First-principles data

Crystal	Case	Functional	Remark	Result
a-SiO2	reaction Si-O + HF → Si-F + H-O of one molecule with one Si-O bond, breaking one 1.62 Å bond, chosen for its low saddle-point energy, between an attacked Si with 4 O ligands and a leaving O linking 2 Si at an angle of 128°	r²SCAN on r²SCAN+rVV10 geometries	barely checked against measurements; a learned potential made the glass; probably about 0.2 eV too low, to judge by coupled cluster on molecules; the highest of 2 saddles	TS energy (relative to the isolated molecule and bare glass) 0.59 eV; barrier height from the molecule's lowest-energy configuration adjacent to the bond 0.89 eV
bare Ru(0001)	reaction Ru(tmm)(CO)3 → Ru(tmm)(CO)2* + CO* (Ru(tmm)(CO)3 = tricarbonyl(trimethylenemethane)ruthenium) at a full inhibitor layer of butylamine (bound by BuNH2 → C4H10N* + ½ H2; 2.5 per nm²), 1.57 nm² cell	r²SCAN+rVV10	not checked against measurements; from a constrained structure, not a true saddle; the inhibitors move aside, over an unknown barrier; the top may be a constrained point on the way into the layer	transition-state level, with the zero of energy at the separated reactants 0.29 eV; increase in TS energy caused by the inhibitor, relative to the uninhibited surface, each at its best site 4.23 eV
amorphous Al2O3 with 7.2 OH/nm²	reaction Mo(CO)6 → Mo(CO)5* + CO at a full inhibitor layer of butyl(dimethylamino)dimethylsilane (bound by SiMe2(nBu)(NMe2) + H* → SiC6H15* + C2H7N; 2.7 per nm²), less one molecule per cell,, supercell area of 1.11 nm²	HSE06-D3(BJ)//r²SCAN+rVV10	not checked against measurements; one patch of a glass that a learned potential made; the reference layer relaxed to a lower form; the slab has a lower form	transition-state level, with the zero of energy at the separated reactants 1.20 eV; energy barrier with respect to the adsorbed state 1.75 eV; energy of the adsorbed products relative to the separated reactants 0.20 eV; ΔEr for non-interacting reactants going to non-interacting products 0.37 eV
pristine W(110)	reaction Hf(NMe2)4 → C8H23HfN4* + H* (by C-H scission; Hf(NMe2)4 = tetrakis(dimethylamido)hafnium) at a full inhibitor layer of CF3COOH (bound by CF3COOH → C2OF3* + O* + ½ H2; 3.4 per nm²), supercell area of 1.48 nm²	optB88-vdW//r²SCAN+rVV10	not checked against measurements; from a constrained structure, not a true saddle	transition-state level, with the zero of energy at the separated reactants -1.74 eV; increase in TS energy caused by the inhibitor, relative to the uninhibited surface, each at its best site 1.19 eV
amorphous Si3N4 with 4.3 NH2 and 4.3 NH per nm²	reaction N-H* + HfCp(NMe2)3 → N-Hf(C5H5)(NMe2)2* + HNMe2 (HfCp(NMe2)3 = (cyclopentadienyl)tris(dimethylamido)hafnium) at a full inhibitor layer of butyltrihydroxysilane (bound by Si(nBu)(OH)3 + NH2* → SiC4H11O3* + NH3; 3.4 per nm²), 1.16 nm² cell	optB88-vdW//r²SCAN+rVV10	not checked against measurements; from a constrained structure, not a true saddle; its edge-sharing tetrahedra may be unusually reactive; one patch of a glass that a learned potential made; the slab has a lower form	transition-state level, with the zero of energy at the separated reactants 6.08 eV; energy barrier with respect to the adsorbed state 7.12 eV; increase in TS energy caused by the inhibitor, relative to the uninhibited surface, each at its best site 6.70 eV
pristine Cu(111)	reaction Ru(EtCp)2 → Ru(EtCp)* + EtCp* (Ru(EtCp)2 = bis(ethylcyclopentadienyl)ruthenium) at a full inhibitor layer of benzenethiol (bound by PhSH → C6H5S* + ½ H2; 5.4 per nm²), less one molecule per cell,, supercell area of 1.48 nm²	optB88-vdW//r²SCAN+rVV10	not checked against measurements; a surface atom is drawn up, over an unknown barrier; from a constrained structure, not a true saddle	transition-state level, with the zero of energy at the separated reactants 2.82 eV; energy barrier with respect to the adsorbed state 3.57 eV; increase in TS energy caused by the inhibitor, relative to the uninhibited surface, each at its best site 3.05 eV
hydroxylated m-ZrO2(-111) surface (4.5 bridging OH/nm²)	reaction O-H* + HfI4 → O-HfI3* + HI, supercell area of 1.33 nm²	r²SCAN+rVV10	this method missed its lab check on barriers; a lower path may exist; other bonds change too	transition-state level, with the zero of energy at the separated reactants -2.08 eV
amorphous carbon-doped silicon oxide (SiCOH) with a methyl/Si molar ratio of one third (represented by Si30C10O55H30)	reaction Si-CH3 + H2O → Si-OH + CH4 of one molecule with one Si-CH3 bond, at one 1.83 Å bond picked as typical, with the attacked Si bonded to O at 1.61, O at 1.63, O at 1.65 and C at 1.83 Å, and the leaving C to 3 H and 1 Si at angles of 110°, 111° and 112° to the bond	r²SCAN on r²SCAN+rVV10 geometries	barely checked against measurements; the glass is a bond-switching model; probably about 0.2 eV too low, to judge by coupled cluster on molecules	TS energy (relative to the isolated molecule and bare glass) 1.89 eV; barrier height from the molecule's lowest-energy configuration adjacent to the bond 2.19 eV